Compound	Symmetry	Case	Theory	Remark	Result
thermal ALD Mo$_2$N from MoO$_2$Br$_2$ + N$_2$H$_4$ (in that order) on Mo/N-terminated β-Mo$_2$N(001)	-	doses: 10 Pa for 2 s then 100 Pa for 10 s, with 5 s purges	a mean-field microkinetic model on rev-vdW-DF2 (worse than guessing on published processes)	this model missed its lab check; the model lacks some of a nitride's states, so a lack of growth may be false; saturation is unsure, as dense layers rebuild the surface; no growth of Mo2N; that may be false, as this functional puts deposition too far uphill	net GPC (Mo, 100 °C) 0.00 atoms/nm²; net GPC (N, 100 °C) 0.00 atoms/nm²; net GPC (Mo, 200 °C) 0.00 atoms/nm²; net GPC (N, 200 °C) 0.00 atoms/nm²; net GPC (Mo, 300 °C) 0.011 atoms/nm²; net GPC (N, 300 °C) 0.011 atoms/nm²
amorphous In-Zn mixed oxide with a molar In-to-Zn ratio of 1:2	-	Zn atom (bonded to 4 O; 2.42 Å from the defect) at interstitial H (charge -1; as H on metal; nearest metals Zn at 1.6 Å, In at 2.2 Å, Zn at 2.4 Å, In at 3.1 Å and Zn at 3.1 Å)	HSE06 on r²SCAN geometries	such values missed their lab check; a learned potential made the glass; usually not the lowest form at this charge	nuclear quadrupole coupling constant C_Q of ⁶⁷Zn -18.4 MHz
WSi$_2$	I4/mmm, no. 139	H interstitial migration, over-barrier hopping only, fastest axis, (001) in-plane, in H$_2$ at 1 bar, treated as a dilute solid solution with no compound precipitating	PBEsol + harmonic transition-state theory on rescaled r²SCAN geometries and vibrations	not checked against measurements	common logarithm of the permeability coefficient in atoms per metre per second at 100 °C -2.9; common logarithm of the permeability coefficient in atoms per metre per second at 400 °C 7.1; common logarithm of the permeability coefficient in atoms per metre per second at 800 °C 11.6
In-Ga-Zn oxide (amorphous, 5:1:6 metal atomic ratio)	-	O atom (bonded to 3 In and 1 Zn; 2.77 Å from the defect) at interstitial H (charge -1; as H on metal; nearest metals Zn at 1.6 Å, In at 2.0 Å, Zn at 2.4 Å, Zn at 2.6 Å and Zn at 3.2 Å)	LAK on r²SCAN geometries	such values missed their lab check; a learned potential made the glass; usually not the lowest form at this charge; includes a lasting rearrangement of the glass	NQCC C_Q for ¹⁷O 2.73 MHz
amorphous Si$_{40}$C$_{44}$H$_{60}$ (SiC:H, [H] = 42 at.%)	-	reaction Si-C + HCl → Si-Cl + H-C of one molecule with one Si-C bond, one 1.88 Å Si–C bond picked for a low transition state, attacked Si bonded to 3 C and 1 Si, leaving C bonded to 2 H and 2 Si at 111°, 111° and 112° to the bond	PBE0-D3(BJ) on r²SCAN+rVV10 geometries	the glass is a bond-switching model	calculated band gap at Γ of the host cell before the molecule is added 4.32 eV; calculated Γ-point band gap of the supercell in the pre-reaction complex 4.34 eV; calculated HOMO–LUMO gap of the transition-state cell at Γ 4.17 eV; calculated zone-centre energy gap of the cell at the product geometry 4.31 eV
h-BN	-	Mg$_{B}$-Si$_{B}$ associate, at the measured lattice, charge +1, spin 1/2, about C1 symmetry, nucleus: N with 1 B at 1.39 Å, 1 Si at 1.63 Å and 1 Mg at 1.97 Å, 2.6 Å from the atom with the most spin	hybrid DFT (HSE06)	-	N$_p$↑ − N$_p$↓ in the atom's PAW sphere 0.079 electrons
In-Ga-Zn oxide (amorphous, 2:1:1 metal atomic ratio)	-	O atom (bonded to 4 In at 2.14 to 2.38 Å), pristine structure from quench run 8	r²SCAN with semicore states	such values missed their lab check; a learned potential made the glass	NQCC C_Q for ¹⁷O 2.84 MHz
Ge$_4$SeS$_3$	P-1, no. 2	Si$_{S}$ center, ordered alloy, Wyckoff position 2i, coordinated by 3 Ge at an average distance of 2.44 Å	hybrid DFT (HSE06)	-	minimum Si–Ge interatomic distance in charge state 0 2.44 Å; distance of the Si atom from the lattice site, charge 0 0.66 Å; minimum Si–Ge interatomic distance in charge state -2 2.45 Å; distance of the Si atom from the lattice site, charge -2 0.11 Å
wurtzite CdS	-	vanadium incorporated on the Cd sublattice	r²SCAN+rVV10	-	number of unpaired electrons in the +2 charge state 1; number of unpaired electrons in the +1 charge state 2; number of unpaired electrons in the 0 charge state 3; local magnetic moment on the V atom in charge state +2, within its PAW sphere 1.07 μ_B; local magnetic moment on the V atom in charge state +1, within its PAW sphere 1.84 μ_B; local magnetic moment on the V atom in charge state 0, within its PAW sphere 2.46 μ_B
clean Ta(110) surface	-	surface Ta atom (bonded to H and 10 Ta, and to 2 C of the adsorbate; 0.1 Å above the adsorbate-free surface's top heavy atom) beside reacted ZnEt2 (split into C2H5Zn (on Ta) and C2H5 (on Ta)), coverage 0.81 × 10¹⁴ cm⁻²	PBEsol ΔSCF on r²SCAN+rVV10 geometries	its lab check passed, but had no case like this; other products may be lower	Ta 4f7/2 BE (vs. E$_F$, one-point calibration to experiment) 22.10 eV; binding energy offset of the tantalum 4f7/2 photoemission peak from the substrate's own peak 0.53 eV
4H-SiC	P6$_3$mc, no. 186	Be$_{Si}$ center, 4H polytype, charge -2, on the Si site with 4 C at 1.89 to 1.90 Å, atom: C with 3 Si at 1.83 to 1.84 Å and 1 Be at 1.90 Å, 1.9 Å from the defect	PBEsol ΔSCF on r²SCAN geometries	such values missed their lab check	C 1s XPS chemical shift vs. the equivalent site in the defect-free crystal -1.66 eV; C 1s core-level shift with respect to the site-averaged pristine bulk value -1.64 eV
ZrHfO$_4$	Pc, no. 7	C$_{O}$-Ti$_{Hf}$ associate, ordered phase of the alloy, minimum-energy defect configuration at each q	DD-r²SCAN	its two charges lie on unlike sites or axes; not checked against measurements	charge-state transition level (+2/-2) referenced to the VBM 3.66 eV; pressure coefficient of the (+2/-2) transition level relative to the valence band maximum 7 meV/GPa; pressure coefficient of E$_C$ − ε(+2/-2) 6 meV/GPa
thermal atomic layer deposition of W on W(110) from WO$_2$Cl$_2$ and N$_2$H$_4$, with WO$_2$Cl$_2$ dosed first	-	doses: 10 Pa for 2 s then 100 Pa for 10 s, with 5 s purges	a mean-field microkinetic model on rev-vdW-DF2 (worse than guessing on published processes)	this model missed its lab check; saturation is unsure, as dense layers rebuild the surface; no growth of W, with solid W2N favoured; that may be false, as this functional puts deposition too far uphill	net GPC (W, 100 °C) 0.00 atoms/nm²; net GPC (W, 200 °C) 0.00 atoms/nm²; net GPC (W, 300 °C) 0.00 atoms/nm²
free-standing (110)-oriented anatase TiO$_2$ film (I41/amd, 12 cation layers thick)	-	HF uptake: 1 per 25 Å² per face	r²SCAN+rVV10	not checked against measurements; sensitive to the arrangement of H; the k-mesh can miss a band edge	IP (average of both sides) 9.09 eV; electron affinity averaged over both surfaces 6.38 eV; calculated bandgap energy (counting any surface states) 2.73 eV
ZnGaInO$_4$	P2/m, no. 10	Re$_{Ga}$ center, Ga and Zn ordered in rows, charge +1, spin 3/2, about C1 symmetry, nucleus: O with 1 Re at 1.93 Å and 2 Zn at 1.98 to 2.07 Å, 1.93 Å from the atom with the most spin	PBEsol on HSE06 geometries	-	¹⁷O A$_{iso}$ -10.6 MHz; A$_{dip}$(¹⁷O) (A∥ = A$_{iso}$ + 2A_dip) 4.46 MHz; ¹⁷O quadrupole coupling constant -4.02 MHz; spin density integrated over the atom's Voronoi cell 0.153 electrons
Ru(10-10) whose terrace holds 1.1 F atoms per nm²	-	etch step *RuO3 + *F → RuO3F(g) (the Ru is an adatom, and takes F from the terrace), 0.92 nm^2 surface supercell	r²SCAN+rVV10	not checked against measurements; its electronic state is in doubt; r2SCAN+rVV10's magnetism here may be an artefact	energy barrier of the back reaction from the adsorbed products 0.29 eV